Computed values

Compound	Symmetry	Method	Density of states within about 0.2 eV of the Fermi energy [states/eV per atom]	avg. Fermi velocity vF [10⁵ m/s]
CuSe	Fm-3m	TPSS	0.508	8.366